Computed values

Ca2AuCu4As3 (space group P-4m2), -1.2% biaxial strain in the (001) plane by HSE => N(E) within ~0.2 eV of E_F 0.201 states/eV per atom
trigonal CoCu2Pt2 (space group P-3m1) by PBEsol+SOC => N(E) within ~0.2 eV of E_F 0.816 states/eV per atom, maximum atom-resolved spin moment 1.806 μB, largest orbital moment magnitude on any atom 0.101 μB